Computed values

Task: estimate the r2SCAN+rVV10 result for AgZnB4C16N16 in C2/m, monoclinic.
Answer: formation energy 0.31 eV/atom